We ran HSE06-D3(BJ)//r2SCAN+rVV10 on the reaction O-H* + HfCpCl3 → O-HfCl3* + CpH (HfCpCl3 = trichloro(cyclopentadienyl)hafnium) at a full inhibitor layer of (dimethylamino)trimethylsilane (bound by SiMe3(NMe2) + H* → SiC3H9* + C2H7N; 2.8 per nm²), less one molecule per cell, on a-SiO2 (4.1 OH/nm²) (surface cell area 1.45 nm²) (remark: not checked against measurements; one patch of a glass that a learned potential made; the slab has a lower form) and found that its ETS relative to the separated reactants is 0.71 eV, its surface reaction barrier starting from the adsorbed state is 1.58 eV, its shift of the transition-state energy by the inhibitor, inhibited less uninhibited surface, each at its best site is 0.70 eV, its reaction energy from the separated reactants to the adsorbed products is -0.52 eV and its ΔE_rxn (separated reactants → separated products) is -0.02 eV.